Computed values

formula  case  functional  remark  change in adsorption energy relative to the clean surface (positive = weaker binding) [eV]
Ru(CH2CHCHCH2)(PhEt) adsorbed on Ru(0001) precovered with 7.5 O per nm²  1.59 nm² cell, PhEt: ethylbenzene  optB88-vdW//rev-vdW-DF2  the same calculation in rev-vdW-DF2 missed its lab check on clean surfaces; an adsorbate's ring lies on the surface, and has nearly left its metal; an adsorbed state may be short-lived; a bond is so stretched that an adsorbate may be little more than its pieces  1.00